Simulation summary

| Crystal | Symmetry | Functional | Result |
|---|---|---|---|
| Li5VB4 | R-3m | r2SCAN meta-GGA | ρph(300 K) along the best-conducting direction (r2SCAN) 8.11 micro-ohm cm; resistivity ratio of the least conductive to the most conductive direction at the r2SCAN level 9.86; r2SCAN electron-phonon resistivity at 77 K in the Ziman approximation 1.01 micro-ohm cm; phonon-limited TCR at 300 K 0.43 % per K; electron transport lifetime τtr at 300 K (Drude model, r2SCAN) 18.0 fs; r2SCAN plasma frequency 4.85 eV |
| ThBe2H2 | #164 | r2SCAN meta-GGA | ρph(300 K) along the best-conducting direction (r2SCAN) 15.50 micro-ohm cm; resistivity ratio of the least conductive to the most conductive direction at the r2SCAN level 1.68; r2SCAN electron-phonon resistivity at 77 K in the Ziman approximation 1.71 micro-ohm cm; phonon-limited TCR at 300 K 0.49 % per K; electron transport lifetime τtr at 300 K (Drude model, r2SCAN) 50.7 fs; r2SCAN plasma frequency 2.13 eV |
| KIr2B2 | #139 | r2SCAN meta-GGA | ρph(300 K) along the best-conducting direction (r2SCAN) 18.53 micro-ohm cm |
| TiTaAl6 | #123 | r2SCAN meta-GGA | ρph(300 K) along the best-conducting direction (r2SCAN) 14.99 micro-ohm cm; resistivity ratio of the least conductive to the most conductive direction at the r2SCAN level 1.23; r2SCAN electron-phonon resistivity at 77 K in the Ziman approximation 1.30 micro-ohm cm; phonon-limited temperature coefficient of resistivity α (r2SCAN, 300 K) 0.414 % per K; electron transport lifetime τtr at 300 K (Drude model, r2SCAN) 35.7 fs; r2SCAN plasma frequency 2.93 eV |
| CaBeSi | P-6m2 | r2SCAN meta-GGA | ρph(300 K) along the best-conducting direction (r2SCAN) 29.34 micro-ohm cm |
| La3AlBr3 | Pm-3m | r2SCAN meta-GGA | ρph(300 K) along the best-conducting direction (r2SCAN) 31.73 micro-ohm cm; resistivity ratio of the least conductive to the most conductive direction at the r2SCAN level 1; r2SCAN electron-phonon resistivity at 77 K in the Ziman approximation 5.44 micro-ohm cm; phonon-limited temperature coefficient of resistivity α (r2SCAN, 300 K) 0.36 % per K; electron transport lifetime τtr at 300 K (Drude model, r2SCAN) 27.5 fs; r2SCAN plasma frequency 2.37 eV |
| SrPt3P | #129 | r2SCAN meta-GGA | ρph(300 K) along the best-conducting direction (r2SCAN) 148.27 micro-ohm cm; resistivity ratio of the least conductive to the most conductive direction at the r2SCAN level 1.35; r2SCAN electron-phonon resistivity at 77 K in the Ziman approximation 43.69 micro-ohm cm; phonon-limited temperature coefficient of resistivity α (r2SCAN, 300 K) 0.337 % per K; electron transport lifetime τtr at 300 K (Drude model, r2SCAN) 2.0 fs; r2SCAN plasma frequency 3.69 eV |
| B2 ScPd | - | r2SCAN meta-GGA | ρph(300 K) along the best-conducting direction (r2SCAN) 10.77 micro-ohm cm |
| MgCu2-type SrAl2 | - | r2SCAN meta-GGA | ρph(300 K) along the best-conducting direction (r2SCAN) 17.60 micro-ohm cm |
| TiTc | Pm-3m | r2SCAN meta-GGA | ρph(300 K) along the best-conducting direction (r2SCAN) 8.12 micro-ohm cm; resistivity ratio of the least conductive to the most conductive direction at the r2SCAN level 1; resistivity due to phonon scattering at 77 K, calculated with Ziman's formula 0.95 micro-ohm cm; phonon-limited temperature coefficient of resistivity α (r2SCAN, 300 K) 0.38 % per K; electron transport lifetime τtr at 300 K (Drude model, r2SCAN) 10.0 fs; r2SCAN plasma frequency 7.75 eV |
| ScCuBe4 | #65 | r2SCAN meta-GGA | ρph(300 K) along the best-conducting direction (r2SCAN) 9.75 micro-ohm cm; resistivity ratio of the least conductive to the most conductive direction at the r2SCAN level 1.29; r2SCAN electron-phonon resistivity at 77 K in the Ziman approximation 0.81 micro-ohm cm; phonon-limited TCR at 300 K 0.464 % per K; electron transport lifetime τtr at 300 K (Drude model, r2SCAN) 14.1 fs; r2SCAN plasma frequency 5.62 eV |
| CaPtSi3 | #107 | r2SCAN meta-GGA | ρph(300 K) along the best-conducting direction (r2SCAN) 21.70 micro-ohm cm; resistivity ratio of the least conductive to the most conductive direction at the r2SCAN level 1.31; resistivity due to phonon scattering at 77 K, calculated with Ziman's formula 2.93 micro-ohm cm; phonon-limited temperature coefficient of resistivity α (r2SCAN, 300 K) 0.39 % per K; electron transport lifetime τtr at 300 K (Drude model, r2SCAN) 8.9 fs; r2SCAN plasma frequency 4.82 eV |